TiAu2 [I4/mmm], cadmium incorporated on the gold sublattice, site fraction 1/18 | N12 (remark: doubtful: it includes the strain energy of another functional's geometry) | ΔE_sub 0.9 eV
hexagonal digallium trisulfide, manganese incorporated on the gallium sublattice (site 1 of 2), site fraction 1/12 | hybrid DFT (HSE06) | ΔE_sub 0.5 eV
Y2Pt4NiGa3 [C222], Au substituting for Pt (site 2 of 3), 1 in 12 | DFT-PBEsol | ΔE_sub 0.9 eV
Zr5Sb4 [P63/mcm], Bi substituting for Sb (8-fold site), 1 in 16 | vdW-DF2 (remark: doubtful: it includes the strain energy of another functional's geometry) | ΔE_sub 0.9 eV
In3N2As [P3m1], Sn substituting for In (site 1 of 6), 1 in 18 | DFT (LDA) (remark: doubtful: it includes the strain energy of another functional's geometry) | ΔE_sub 0.3 eV
Pt2Si3 [P63/mmc], Au substituting for Pt, 1 in 16 | mBEEF (remark: doubtful: it includes the strain energy of another functional's geometry) | ΔE_sub 1.8 eV
distrontium stannate [P42/ncm], chromium incorporated on the tin sublattice, site fraction 1/4 | DFT (r2SCAN) | ΔE_sub -0.8 eV
2H-tantalum disulphide, cadmium incorporated on the tantalum sublattice, site fraction 1/8 | r²SCAN-L (remark: doubtful: it includes the strain energy of another functional's geometry) | ΔE_sub 3.9 eV
In4Ga4As5Sb3 [Amm2], germanium incorporated on the antimony sublattice (site 2 of 2), site fraction 1/6 | DFT-PBEsol | ΔE_sub 0.4 eV
Ag12Ga3Sn [P4/mmm], Pb substituting for Ga (site 2 of 2), 1 in 6 | DFT (LDA) (remark: doubtful: it includes the strain energy of another functional's geometry) | ΔE_sub 0.7 eV
Ag2Cu [P-3m1], Ni substituting for Ag (site 2 of 3), 1 in 24 | MACE-MPA-0 (machine-learned potential) | ΔE_sub 0.7 eV
Pb7S2Se3Te2 [P-1], bismuth incorporated on the selenium sublattice (site 1 of 2), site fraction 1/6 | rev-vdW-DF2 (remark: doubtful: it includes the strain energy of another functional's geometry) | ΔE_sub 2.1 eV
Sb2AsS2 [C2/m], carbon incorporated on the arsenic sublattice, site fraction 1/6 | BEEF-vdW | ΔE_sub 3.1 eV
MgCd4Zn3S8 [Pm], mercury incorporated on the cadmium sublattice (site 3 of 4), site fraction 1/8 | rMS-RPBEl (remark: doubtful: it includes the strain energy of another functional's geometry) | ΔE_sub 1.0 eV
CsSrCO3F [Amm2], lutetium incorporated on the strontium sublattice, site fraction 1/4 | SevenNet-l3i5 (machine-learned potential) | ΔE_sub 0.4 eV
copper zinc tin selenide [I-42m], lithium incorporated on the tin sublattice, site fraction 1/4 | r²SCAN+rVV10 | ΔE_sub 0.0 eV
V7Pd [I4/mmm], platinum incorporated on the palladium sublattice, site fraction 1/4 | DFT-PBEsol | ΔE_sub -1.2 eV
YRu4Sn6 [I-42m], bismuth incorporated on the tin sublattice (site 1 of 2), site fraction 1/18 | hybrid DFT (HSE06) | ΔE_sub 0.1 eV
CsCaHF2 [P4/mmm], barium incorporated on the cesium sublattice, site fraction 1/8 | hybrid DFT (HSE06) (remark: doubtful: it includes the strain energy of another functional's geometry) | ΔE_sub 1.5 eV
Ti4NbAl11 [P4mm], hafnium incorporated on the niobium sublattice, site fraction 1/4 | DFT-PBEsol | ΔE_sub 0.1 eV
fluorite-type PtAl2 [Fm-3m], Cr substituting for Pt, 1 in 8 | DFT (r2SCAN) | ΔE_sub 4.4 eV
Zn2Sn2As3Sb [C2], Hg substituting for Zn, 1 in 8 | PBEsol+D3 (remark: doubtful: it includes the strain energy of another functional's geometry) | ΔE_sub 0.1 eV
TaTi4C5 [I4/m], fluorine incorporated on the carbon sublattice (next to 2 Ta and 4 Ti), site fraction 1/15 | DFT (r2SCAN) | ΔE_sub -2.7 eV
Hg5ZnTe6 [P3m1], silver incorporated on the mercury sublattice (site 3 of 5), site fraction 1/15 | hybrid DFT (HSE06) (remark: doubtful: it includes the strain energy of another functional's geometry) | ΔE_sub 0.6 eV
AuInBi [P3m1], tin incorporated on the indium sublattice (site 1 of 3), site fraction 1/12 | DFT-PBEsol | ΔE_sub 0.1 eV
GeAs2Te4 [R-3m], P substituting for Ge, 1 in 4 | rVV10 (remark: doubtful) | ΔE_sub 1.0 eV
α-silver gallate [R-3m], hafnium incorporated on the gallium sublattice, site fraction 1/7 | PET-OMat-S+D3(BJ) (machine-learned potential) | ΔE_sub -3.8 eV
Cu2C3S3 [P-1], platinum incorporated on the sulfur sublattice (site 2 of 3), site fraction 1/12 | DFT (LDA) (remark: doubtful: it includes the strain energy of another functional's geometry) | ΔE_sub 1.8 eV
wurtzite GaN [P63mc], Te substituting for Ga, 1 in 18 | DFT (r2SCAN) | ΔE_sub 7.2 eV
YLuO3 [Cm], Zr substituting for Lu (site 2 of 3), 1 in 6 | r²SCAN+rVV10 (remark: doubtful: it includes the strain energy of another functional's geometry) | ΔE_sub 2.1 eV
ScZrBi [I4/mmm], hafnium incorporated on the zirconium sublattice, site fraction 1/10 | optB88-vdW (remark: doubtful: it includes the strain energy of another functional's geometry) | ΔE_sub 0.3 eV
β-Sr2SiO4 [P21/c], Ba substituting for Sr (8-fold site), 1 in 8 | SevenNet-l3i5 (machine-learned potential) | ΔE_sub 0.5 eV